DFT results

CH2C on O-precovered Ir(111) (3.9 O/nm²), 1.03 nm² cell | RPBE//rev-vdW-DF2 (remark: the same calculation in rev-vdW-DF2 missed its lab check on clean surfaces) | formation energy (against CH4(g) and H2(g)): 2.41 eV | change in adsorption energy from the clean surface (positive if weaker): 0.32 eV
star-C4 adsorbed on Ru(0001), star-C4: three bare carbon atoms around a fourth | rev-vdW-DF2 (remark: this method missed its lab check) | formation energy (against CH4(g) and H2(g)): 6.05 eV
atomic N on Mo(111) | r2SCAN+rVV10//rev-vdW-DF2 (remark: the same calculation in rev-vdW-DF2 missed its lab check) | formation energy (against NH3(g) and H2(g)): -0.67 eV
chlorine incorporated in place of oxygen in the amorphous InGaZnO4 network, at an O site originally bonded to Ga at 1.83 Å, Zn at 1.93 Å, Zn at 1.96 Å, Fermi level at the conduction band minimum, against ½Cl2 and ½O2 | HISS (remark: a learned potential made the glass; not checked against measurements; one site in one model; includes a lasting rearrangement of the glass) | formation energy (charge -1): 3.17 eV